r²SCAN predicts that ErRh2Ge2 (I4/mmm) has a minimum Rh–Ge interatomic distance of 2.43 Å and a minimum Er–Ge interatomic distance of 3.15 Å.